Computed values

Formula	Symmetry	Case	Method	Remark	Result
alpha-quartz SiO2	P3221	Os on Si's site, net spin 1 μB at charge +1 and 0 μB at charge 0	DD-r2SCAN	the spin is unsure; such values missed their lab check	relaxation energy in charge state +1, from the equilibrium geometry of charge state 0 1.19 eV; Huang–Rhys factor S for relaxation in charge state +1 from the geometry of charge state 0 40; 1D effective phonon energy ħΩ, charge +1, +1/0 CCD 23 meV; relaxation energy in charge state 0, from the equilibrium geometry of charge state +1 1.23 eV; Huang–Rhys factor S for relaxation in charge state 0 from the geometry of charge state +1 34; 1D effective phonon energy ħΩ, charge 0, +1/0 CCD 28 meV
Hf2 Si1	I4/mcm	exchange of a host Hf atom with a neighboring Hf vacancy, d = 2.91 Å, Δ(x, y, z) = (-0.31, 0.31, 0) in fractional coordinates	r2SCAN + a wind-force scattering model	this method missed its lab check; its sign is often wrong in transition metals	K (= Z*_w·ρ, j ∥ jump direction, negative along the electron flow) 326 μΩ cm
low-density a-InGaZnO4 (ρ = 5.53 g/cm³)	-	O atom (bonded to 1 In and 2 Ga; 2.11 Å from the defect) at interstitial H (charge +1; as a hydroxyl; nearest metals In at 2.6 Å, In at 2.6 Å, Zn at 2.8 Å, Ga at 3.0 Å and Ga at 3.0 Å)	LAK on r2SCAN geometries	such values missed their lab check; a learned potential made the glass	¹⁷O quadrupolar coupling constant C_Q 4.02 MHz
gas-phase dissociation TiCl3(OSiMe3)⁻ → TiCl2(OSiMe3)⁻ + Cl	-	-	ωB97M-V//ωB97X-D3(BJ)	not checked against measurements	E_diss at 0 K 4.80 eV
amorphous La2Si2O7	-	reaction Si-O + H2O → Si-OH + H-O of one molecule with one Si-O bond, at one 1.61 Å bond picked for a low transition state, with the attacked Si bonded to 4 O, and the leaving O to 1 Si and 2 La at angles of 115° and 144° to the bond	r2SCAN+rVV10	this method missed its lab check on reaction energies; a learned potential made the glass; other bonds change too; the search is unsure in glasses with a metal; the attacked bond doesn't fully break	energy of the product minus that of the free molecule plus the empty glass -0.16 eV
Hf1 O2	Pca21	complex formed by Hf-site Ti and O-site C, global-minimum configuration found for each charge state	HSE06 hybrid DFT	not checked against measurements	relaxation volume ΔV_rel of the +2 charge state, Fermi energy at the valence band edge 0.0 Å^3; relaxation volume in charge state +2 with the Fermi level at the conduction band minimum 2.8 Å^3; ∂E^f/∂ε_biax, (001) plane, tensile ε > 0, q = +2, E_F = VBM 4 meV/%; dE_f/dε (uniaxial stress ∥ [100], tensile ε > 0, q = +2, E_F = E_VBM) 11 meV/%
the reaction SiI3* → SiI2* + I* on Si-terminated TaSi2(10-12)	-	-	rev-vdW-DF2	-	d(Si–I) at the transition state for the bond being cleaved 3.24 Å; modulus of the imaginary harmonic frequency of the transition structure on a rigid slab 51 cm⁻¹; q_Bader(ads) at the TS -0.52 e; zero-point energy contribution to the forward activation barrier -0.01 eV
β-ZrF4(100)	-	reaction Zr(CO)2* + 4 F* → Zr vacancy + ZrF4(CO)2(g) at a top Zr atom (originally bonded to 6 F), 1.54 nm² cell	ωB97M-V//r2SCAN+rVV10	not checked against measurements	E_des of the etch product 3.70 eV
alpha-Al2O3	-	Al-site As, charge -3, spin 1/2, about C1 symmetry, nucleus: As with 2 O at 1.99 to 2.01 Å, part of the defect and with the most spin	PBEsol on HSE06 geometries	this charge is never the stable one; the sign means little, as η is near 1	arsenic-75 quadrupolar coupling constant C_Q -413 MHz
wurtzite AlN	P63mc	complex formed by the Al vacancy and Al-site Be, total spin moment of 1 μB in the +1 charge state and 0 μB in the 0 charge state, with a metastable structure in the 0 charge state	DD-r2SCAN	the same atoms are lower as another defect	ΔQ (+1/0) 1.25 amu^½ Å; ΔR_max between charge states +1 and 0 0.12 Å
In1 P1	F-43m	vacancy on the P sublattice at the (110) antiphase domain boundary, with an in-plane translation away from the ideal structure, q = +1	HSE06 on r2SCAN geometries	not checked against measurements	segregation energy at the site closest to the fault plane (negative = bound) -0.607 eV
gas-phase reaction WCl3(NH2)3 → WCl2(NH2)3 + Cl	-	-	r2SCAN-D4//PBE0-D3(BJ)	-	ΔH_diss(298 K) of the bond 254.2 kJ/mol
P + Mo system (two neutral atoms in free space)	-	lowest electronic state found, relative to the separated-atom limit	scalar-relativistic r2SCAN	not checked against measurements	interaction energy ΔE_int at 1.1 Å 68.26 eV; interaction energy ΔE_int at 1.2 Å 42.98 eV; interaction energy ΔE_int at 1.3 Å 26.96 eV; interaction energy ΔE_int at 1.4 Å 15.93 eV; interaction energy ΔE_int at 1.5 Å 8.590 eV; interaction energy ΔE_int at 1.6 Å 3.754 eV
bare Ru(0001) surface	-	MoCl5 adsorbed on a full inhibitor layer of aniline (bound by aniline → C6H6N* + ½ H2; 1.9 per nm²), less one molecule per cell,, in-plane cell area 1.57 nm²	r2SCAN+rVV10	-	closest approach of the molecule's Cl to any surface Ru atom 2.40 Å; closest approach of the molecule's Mo to any surface Ru atom 2.49 Å; height of the precursor's Mo relative to the undisturbed layer's topmost non-H atom 0.0 Å; sum of the Bader net atomic charges over the adsorbed molecule -1.26 e
bare Cu(111) surface	-	bis(ethylcyclopentadienyl)ruthenium adsorbed on a full inhibitor layer of pyridine (bound by pyridine → C5H4N* + ½ H2; 4.7 per nm²), less one molecule per cell,, in-plane cell area 1.48 nm²	rev-vdW-DF2//r2SCAN+rVV10	not checked against measurements	E_ads of the molecule (negative = bound) -0.79 eV
gas-phase dissociation PCl2(OtBu)⁺ → PCl2⁺ + OtBu	-	-	ωB97M-V//ωB97X-D3(BJ)	not checked against measurements	E_diss at 0 K 3.37 eV
(Zn, Ti)-codoped AlN in the rocksalt structure (8.33% and 8.33% of cation sites, respectively)	-	cell and ions relaxed to zero stress, single Al40Zn4Ti4N48 SQS cell	DFT-LDA	the same calculation in r2SCAN+rVV10 missed its lab check	ΔE relative to wurtzite 171.0 meV per formula unit
amorphous indium gallium zinc oxide with an atomic ratio of In:Ga:Zn = 1:4:1	-	O atom (bonded to 2 Ga and 1 Zn; 3.19 Å from the defect) at an O vacancy (charge 0; the missing O was bonded to 3 Ga; nearest metals Ga at 1.6 Å, Ga at 1.7 Å, Ga at 2.4 Å, Ga at 2.8 Å and Ga at 3.2 Å)	HSE06 on r2SCAN geometries	such values missed their lab check; a learned potential made the glass	¹⁷O quadrupolar coupling constant C_Q 3.58 MHz
Si-I	-	Pt interstitial, charge-neutral	HSE06 (partly with r2SCAN force constants) + T-matrix and Boltzmann transport	the same calculation in r2SCAN missed its lab check; from a small supercell, whose images affect the defect strongly; rough, as an atom is too loosely held to be harmonic	κ_lat(300 K) at a defect concentration of 1×10¹⁷ cm⁻³ 172 W m⁻¹ K⁻¹; phonon thermal conductivity at 300 K and a defect density of 1 × 10¹⁸ cm⁻³ 161 W m⁻¹ K⁻¹; lattice thermal conductivity κ_l (300 K, 1e19 defects/cm³) 124 W m⁻¹ K⁻¹; 300 K lattice thermal conductivity at a defect density of 1E20 cm-3 55.9 W m⁻¹ K⁻¹
L12 Al3Zr(111) with a flat, clean surface	-	1×1 surface unit cell	r2SCAN meta-GGA	not checked against measurements	fraction of electrons reflected into a different band 0.23
dissociative attachment process e + AsCl2 → Cl⁻ + AsCl in the gas phase	-	-	r2SCAN-D4//ωB97X-D3(BJ)	not checked against measurements	thermodynamic threshold (T = 0 K) -0.33 eV
C15 Al2Y	-	-	TASK	not checked against measurements	combined area of the spin-up and spin-down Fermi surfaces 16.7 Å⁻²; ⟨v_F⟩ 5.72 ×10⁵ m/s; density of states at the Fermi level 0.465 states/(eV atom)
MoSi2	I4/mmm	Ru migration by the vacancy mechanism, on Mo's site, paired with a vacancy of Mo, rich limits set by the pure elements or spontaneous vacancies, ignoring other compounds	optB86b-vdW on r2SCAN geometries	the same calculation in r2SCAN missed its lab check; may not be converged with the cell's size; an upper bound; diffusion in real samples may be far faster	activation energy of diffusion with equilibrium vacancies, Mo-rich 9.32 eV; activation energy of diffusion with equilibrium vacancies, Si-rich 7.94 eV
SiN(CH3)2 adsorbed on Si-terminated tetragonal WSi2(112)	-	-	rev-vdW-DF2	-	shortest interfacial N–Si bond, adsorbate N to surface Si 1.90 Å; nearest-neighbour distance from adsorbate Si to surface Si 2.38 Å; shortest interfacial Si–W bond, adsorbate Si to surface W 2.68 Å; carbon–nitrogen bond length in the adsorbate 1.48 Å; nitrogen–silicon bond length in the adsorbate 2.04 Å
amorphous MoO3 with 4.1 OH per nm² (a model of molybdenum's native oxide)	-	reaction O-H* + Hf(NMe2)4 → O-Hf(NMe2)3* + HNMe2 (Hf(NMe2)4 = tetrakis(dimethylamido)hafnium) at a full inhibitor layer of aniline (bound by aniline + OH* → C6H6N* + H2O; 2.7 per nm²), less one molecule per cell,, 1.46 nm² cell, gas at 10 Pa	transition-state theory on rev-vdW-DF2//r2SCAN+rVV10	not checked against measurements; from a constrained structure, not a true saddle; one patch of a glass that a learned potential made; the true top may be higher; with estimated vibrations	log10(net TOF / s⁻¹) at 150 °C, without competing reactions 4.1; log10(net TOF / s⁻¹) at 250 °C, without competing reactions 4.1; log10(net TOF / s⁻¹) at 350 °C, without competing reactions 3.9
the reaction Ti(CH2)* → Ti* + CH2* on Si-terminated C54-TiSi2(111)	-	-	RPBE//rev-vdW-DF2	this method puts whole depositions too far uphill	reaction energy for separately adsorbed reactants and products 0.22 eV
SrTiO3 (perovskite, 8 f.u. cell, 7 Zr in place of Ti)	-	single SQS, zero stress, space group P-1	DFT (PBEsol)	not checked against measurements	lowest non-acoustic phonon frequency at the gamma point (40-atom cell, LO-TO splitting omitted) 62 cm⁻¹; highest long-wavelength optical phonon frequency (40-atom cell, no longitudinal-transverse splitting) 787 cm⁻¹
AlH3(N(CH3)3)* → AlH2(N(CH3)3)* + H* on Al-terminated Al3Ti(110)	-	-	harmonic transition-state theory on optB88-vdW//rev-vdW-DF2	the same calculation in rev-vdW-DF2 missed its lab check on barriers	base-10 logarithm of the forward reaction rate constant in s⁻¹ at 200 °C 12.3; base-10 logarithm of the forward reaction rate constant in s⁻¹ at 300 °C 12.5; base-10 logarithm of the forward reaction rate constant in s⁻¹ at 400 °C 12.6; base-10 logarithm of the per-site reverse rate constant in s⁻¹ at 300 °C and unit coverages 11.3; common logarithm of the reaction probability per molecule striking the surface from the gas at 300 °C 0.0
gaseous SiCl3CH3	-	10 Pa diluted in 100 Pa N2	unimolecular rate theory on r2SCAN-D4//PBE0-D3(BJ)	the same calculation in ωB97M-V missed its lab check on main-group rates	common logarithm of the total one-step unimolecular decomposition rate constant, in s⁻¹, at 100 °C -31.6; common logarithm of the total one-step unimolecular decomposition rate constant, in s⁻¹, at 200 °C -21.2; common logarithm of the total one-step unimolecular decomposition rate constant, in s⁻¹, at 300 °C -14.3; common logarithm of the total one-step unimolecular decomposition rate constant, in s⁻¹, at 400 °C -9.5; onset temperature of one-step unimolecular decomposition, criterion k_tot = 0.01 s⁻¹ 685 °C
antiparallel bilayer of MoSe2 in AbA CbC stacking	-	stacking listed bottom to top, anions in uppercase	DFT-LDA	not checked against measurements	VBM energy with the top-side vacuum level set to zero -5.408 eV; CBM energy referenced to the top-surface vacuum level -4.167 eV
cubic BAs	F-43m	B-site Y	r2SCAN meta-GGA	this charge state isn't settled	minimum Y–As interatomic distance in charge state +2 2.48 Å; magnitude of the Y displacement from its lattice site for defect charge +2 0.91 Å; minimum Y–As interatomic distance in charge state +1 2.50 Å; magnitude of the Y displacement from its lattice site for defect charge +1 0.88 Å; minimum Y–As interatomic distance in charge state 0 2.44 Å; magnitude of the Y displacement from its lattice site for defect charge 0 1.05 Å
amorphous Si3N4 surface with 4.3 NH2 nm⁻² and 4.3 NH nm⁻²	-	reaction Ru(tmm)(CO)3 → Ru(tmm)(CO)2* + CO (Ru(tmm)(CO)3 = tricarbonyl(trimethylenemethane)ruthenium) at a full inhibitor layer of HCOOH (bound by HCOOH + NH2* → CHO2* + NH3; 4.3 per nm²), in-plane cell area 1.16 nm²	optB88-vdW//r2SCAN+rVV10	not checked against measurements; an unconfirmed saddle; its edge-sharing tetrahedra may be unusually reactive; one patch of a glass that a learned potential made; the slab has a lower form	transition-state energy relative to the separated reactants 0.85 eV; E_TS − E_IS, with the adsorbed state as initial state (IS) 1.65 eV; TS energy on the inhibited surface relative to that on the uninhibited surface, each at its best site 0.15 eV